First-principles data

| Crystal | Space group | Functional | Remark | Result |
|---|---|---|---|---|
| Rh4ZrLa2Sb3 | P-4m2 | DFT-r2SCAN | - | N(E_F) 0.73 per eV per atom |
| ZnIrMg2 | Pmmn | DFT-r2SCAN | - | reflectivity (450 nm) 57 %; reflectivity (550 nm) 61 %; reflectivity (633 nm) 61 %; reflectivity (650 nm) 61 % |
| Al6IrSi2 | P-62m | DFT-r2SCAN | - | maximum ρλ over the transport axes 26.1 ×10⁻¹⁶ Ω m² |
| Y3SeS2 | P-3m1 | DFT-r2SCAN | - | volume per atom 22.0 Å³/atom |
| ordered Rb2Se0.5S0.5 | P4/mmm | r2SCAN+rVV10 | - | DOS effective mass m_d* of the conduction band 0.34 m0; effective density of states for electrons at T = 300 K 5e+18 cm⁻³; ΔE to next CB 0.93 eV; valence-band hole effective mass 5.1 m0; density of states effective mass of holes 13 m0; N_V (300 K) 1.1e+21 cm⁻³ |
| C8H32Mg2N2O24 | P-1 | r2SCAN+rVV10 | - | occupation n_2p per N atom 3.3; N 2p-band center vs. VBM (occupied states) -3.70 eV; occupation n_1s per H atom 0.4; H 1s-band center vs. VBM (occupied states) -6.76 eV; occupation n_2p per C atom 2.0; C 2p-band center vs. VBM (occupied states) -5.41 eV |
| Sn4Cu2La3 | C2/m | DFT-r2SCAN | - | mean Bader charge on lanthanum atoms 1.48 e; mean Bader charge on copper atoms -0.50 e; mean Bader charge on tin atoms -0.86 e |
| Ca2IrPt3Ga4 | P-4m2 | DFT-r2SCAN | - | elastic constant C11 157 GPa; elastic constant C12 91.1 GPa; elastic constant C13 110 GPa; elastic constant C33 167 GPa; elastic constant C44 34.2 GPa; elastic constant C66 45.5 GPa |
| HfAg3F7 | Cm | DFT-r2SCAN | - | crystallographic density D_x 6.64 g/cm3 |
| IrRhSrP2 | I-4m2 | DFT-r2SCAN | - | maximum ρλ over the transport axes 15.9 ×10⁻¹⁶ Ω m² |
| In2AuPd2 | P4/mbm | DFT-r2SCAN | - | width of the hyperbolic region 0.00 eV; mean imaginary part of the interband dielectric function from 800 to 2500 nm 26 |
| Co2BaGeAs | I4mm | DFT-r2SCAN | With all its spins parallel, the crystal lies 30 meV per spin above this order in r2SCAN, which is far less than in the model. So its spins don't follow the model, and none of these values can be relied on | mean Co spin magnetic moment including the spin polarization it induces 0.83 μB |
| Ga5Ni2Hf4 | P2/m | DFT-r2SCAN | - | mean imaginary part of the interband dielectric function from 800 to 2500 nm 38 |
| In3Pt2ScY2 | Amm2 | DFT-r2SCAN | metallic, and in good metals electrons carry most of the heat | ratio of bulk to shear moduli (K/G) 2.29; longitudinal acoustic velocity 4.04 km/s; transverse wave speed c_T 2.12 km/s; Debye velocity 2.37 km/s; Debye characteristic temperature 251 K; amorphous limit of the lattice thermal conductivity 0.58 W/m·K |
| PaBiSe4 | P2/m | r2SCAN+SOC | - | valence-band spin splitting Δ_v 0.00 meV; k-linear spin-splitting coefficient of the valence band 0.00 eV Å; spin splitting Δ_CB 0.00 meV; k-linear conduction-band spin-splitting coefficient 0.00 eV Å |
| Nb5W4Rh | P4/mmm | DFT-r2SCAN | - | N(E_F) 0.57 per eV per atom |
| Mg3Cu2Al | Fd-3m | DFT-r2SCAN | - | formation energy -0.19 eV per atom |
| Cu2Pd9Nb | P4/mmm | DFT-r2SCAN | - | interband imaginary permittivity ε″ at 3 eV 17; interband imaginary permittivity ε″ at 5 eV 6.2 |
| Zr2S3 | C2/m | DFT-r2SCAN | - | real dielectric function ε_1(633 nm) -2.2; imaginary part of the dielectric constant at a wavelength of 633 nm 4.7 |
| ZnAgPd6 | P4/mmm | DFT-r2SCAN | - | CIE L* 83; CIELAB a* 2; b* value 1; metric chroma C*_ab 2 |
| Rh2La2O7 | Fd-3m | DFT-r2SCAN | - | occupation n_5d per La atom 1.1; La 5d-band center vs. E_F (occupied states) -3.87 eV; occupation n_4f per La atom 0.2; La 4f-band center vs. E_F (occupied states) -2.81 eV; occupation n_4d per Rh atom 7.0; Rh 4d-band center vs. E_F (occupied states) -3.06 eV |
| ordered Sr0.75Ca0.25 | I4/mmm | DFT-r2SCAN | - | minimum Sr–Ca interatomic distance 4.22 Å; nearest-neighbour Sr–Sr distance 4.22 Å |
| AuCs3Po | P63/m | r2SCAN+rVV10 | - | N(E_F) 0.21 per eV per atom |
| La3Zn2In3 | Immm | DFT-r2SCAN | - | mean Bader charge on lanthanum atoms 1.19 e; mean Bader charge on zinc atoms -0.58 e; mean Bader charge on indium atoms -0.80 e |
| AgKCsP | P21/m | r2SCAN+rVV10 | - | electron band mass 0.39 m0 |
| AcMgCsF6 | Imma | DFT-r2SCAN | - | formation energy -3.90 eV per atom |
| (NH4)2C4N12 | C2/m | r2SCAN+rVV10 | - | energy above the convex hull 277 meV/atom; cohesive energy E_c 4.40 eV per atom; crystallographic density D_x 1.68 g/cm3 |
| Co2V4Si5 | Ibam | DFT-r2SCAN | - | magnetic moment per atom 0.00 Bohr magnetons per atom |
| SnAuAgLa | F-43m | DFT-r2SCAN | - | formation energy -0.58 eV per atom |
| K3NaFeCl6 | C2/m | r2SCAN+U+rVV10 | - | mean Fe spin magnetic moment including the spin polarization it induces 4 μB |
| Hf4Co3Rh | R-3m | DFT-r2SCAN | - | occupation n_5d per Hf atom 3.1; Hf 5d-band center vs. E_F (occupied states) -2.77 eV; occupation n_3d per Co atom 7.7; Co 3d-band center vs. E_F (occupied states) -2.59 eV; occupation n_4d per Rh atom 8.2; Rh 4d-band center vs. E_F (occupied states) -3.66 eV |
| In3Ba2Ge2 | C2/m | DFT-r2SCAN | - | real dielectric function ε_1(633 nm) -6.2; imaginary part of the dielectric constant at a wavelength of 633 nm 21 |